Computed values

In3GaAl2Sb6 [P-4m2, #115], biaxially strained by +1% in the (001) plane
functional: MACE-MPA-0 (machine-learned potential)
lowest zone-center optical phonon frequency (negative if imaginary): 34.94 cm-1

Bi2RuAlO6 [P4/mmm, #123]
functional: PET-OMat-S (machine-learned potential)
lowest zone-center optical phonon frequency (negative if imaginary): -187.5 cm-1

NaCl-type SnSb, uniaxial strain ε = -1% along [001]
functional: r²SCAN
lowest zone-center optical phonon frequency (negative if imaginary): 62.75 cm-1

ordered Sn0.1Ge0.7Si0.2 [R3m, #160]
functional: PET-MAD-S 1.6 (machine-learned potential)
lowest zone-center optical phonon frequency (negative if imaginary): 39.93 cm-1